First-principles data

With transition-state theory on HSE06-D3(BJ)//r2SCAN+rVV10, we obtain for the reaction O-H* + ZrBr4 → O-ZrBr3* + HBr (first ligand exchange) on hydroxylated monoclinic ZrO<sub>2</sub>(-111) surface with a bridging OH density of 4.5 nm⁻² (1.33 nm² cell) (remark: r2SCAN+rVV10 missed its lab check on barriers; the products lie above the transition state; this method's largest rise lies between other states) a log10 k (s⁻¹) for barrier crossing from the adsorbed state, 100 °C of 2.4, a log10 k (s⁻¹) for barrier crossing from the adsorbed state, 200 °C of 4.4, a log10 k (s⁻¹) for barrier crossing from the adsorbed state, 300 °C of 5.8 and a log10 k (s⁻¹) for barrier crossing from the adsorbed state, 400 °C of 6.7.
Calculations on a Si dangling bond (backed by three Si, a centre of the Pb family) with N in place of the Si near the interface of SiO<sub>2</sub> layer on Si<sub>0.75</sub>Ge<sub>0.25</sub>(110) strained to match silicon in-plane (1.0 Å into the Si0.75Ge0.25 from interface 1) with r2SCAN (remark: one site in one model; one charge is only metastable; the same calculation in HSE06 missed its lab check) yield a thermodynamic charge-state transition energy (0/-2) from the valence band top of Si<sub>0.75</sub>Ge<sub>0.25</sub> of 1.28 eV.
With HSE06+D3(BJ)//r2SCAN+rVV10, we obtain for Al2 adsorbed on single-layer 1T-HfS<sub>2</sub> (unreacted with the surface) (remark: the same calculation in r2SCAN+rVV10 missed its lab check; the program warned about an electronic state) an energy of the non-flat (heaped or upright) geometry referenced to the flat-lying geometry of 0.56 eV.
Calculations on one Cs atom on a substrate-free 1H-MoTe<sub>2</sub> single layer with an isolated Te vacancy in the upper atomic plane of Te with r2SCAN+rVV10 (remark: not checked against measurements) yield an energy barrier for penetration through the sheet from above, measured from the landing site of 5.07 eV and a permeation barrier through the sheet from the lower side, relative to the adsorption site where the atom lands of 4.53 eV.
Calculations on the Sc-Si pair (Sc<sub>Hf</sub>–Si<sub>Hf</sub>) in ferroelectric orthorhombic HfO<sub>2</sub> (charge -2, spin 1/2, about C1 symmetry, nucleus: O with 3 Hf at 2.07 to 2.18 Å, 2.58 Å from the atom with the most spin) with PBEsol on HSE06 geometries (remark: the electron may be partly the host's own) yield a ¹⁷O Fermi contact term of -21.8 MHz, a ¹⁷O dipolar hyperfine coupling T (A∥ = a<sub>iso</sub> + 2T) of -3.08 MHz, a ¹⁷O nuclear quadrupole coupling e²Qq/h of 1.31 MHz and a N↑ − N↓ in the atom's Voronoi cell of 0.034 electrons.
With optB88-vdW//rev-vdW-DF2, we obtain for the reaction SiH3CH3* → CH3* + SiH3* on Si-terminated PtSi(011) (axes b < a < c) precovered with 4.4 PF3 per nm² (1.58 nm² cell) (remark: the same calculation in rev-vdW-DF2 missed its lab check on clean surfaces' barriers; the layer rearranges into a lower form than its reference; counts from the reactant's rearranged layer; the search may have missed a lower arrangement of the layer) an activation barrier relative to the adsorbed reactant of 1.35 eV.
With ωB97X-D3(BJ), we obtain for gaseous Sc(tBu)Cl2⁻ (doublet, anion of: (tert-butyl)dichloroscandium) a scandium–carbon distance (centre to ligand) of 2.270 angstrom, a scandium–chlorine distance (centre to ligand) of 2.415 angstrom, a narrowest C–Sc–Cl angle of 113 °, a maximum C–Sc–Cl valence angle of 117 ° and a Cl–Sc–Cl angle of 130 °.
With r2SCAN, we obtain for Hf on In's site in wurtzite InN [P63mc] (charge +1) a Hf-N bond length (4 nearest N atoms) of 2.07 angstrom and a harmonic hafnium–nitrogen stretch constant for the 4 closest nitrogen atoms of 11.9 eV/Å².
Calculations on a Si vacancy with added 4 H near the interface of HfO2/SiO2 on Si(001) (3.0 Å into the Si from interface 1, the upper (001) face of Si against SiO2) with HSE06 (remark: one site in one model; a nearby site is lower; a lower state of another sort isn't counted; not checked against measurements) yield a passivation reaction energy referenced to molecular H<sub>2</sub> (E<sub>F</sub> at Si mid-gap, negative = exothermic) of -3.32 eV.
With r2SCAN with semicore states, we obtain for an O atom (bonded to 3 In and 1 Zn at 1.98 to 2.41 Å) in amorphous indium gallium zinc oxide with an atomic ratio of In:Ga:Zn = 5:1:3 (defect-free, quenched sample 5) (remark: such values missed their lab check; a learned potential made the glass) a ¹⁷O quadrupole coupling constant (C_Q) of 2.54 MHz.
With r2SCAN, we obtain for an O atom (bonded to 3 In and 1 Ga; 3.57 Å from the defect) at interstitial H (charge +1; as a hydroxyl; nearest metals Zn at 2.3 Å, Ga at 2.4 Å, In at 2.6 Å, Ga at 3.0 Å and In at 3.0 Å) in amorphous indium gallium zinc oxide with an atomic ratio of In:Ga:Zn = 3:2:1 (remark: such values missed their lab check; a learned potential made the glass) a ¹⁷O quadrupole coupling constant (C_Q) of 1.93 MHz and an asymmetry parameter η of the electric field gradient tensor of 0.72.
With PBE0-D3(BJ)/SMD//B3LYP-D4, we obtain for the aqueous cleavage of the Si-C bond of SiF3-CH3 (a cluster model of a low-k organosilicate) by water (6 further explicit waters, in pure water, associative path) (remark: this method missed its lab check; the change with temperature is unreliable) a log10 k (Eyring, per bond, k in s⁻¹, 80 °C, pure water) of -9.1 and a log10 k (Eyring, per bond, k in s⁻¹, 160 °C, pure water) of -6.8.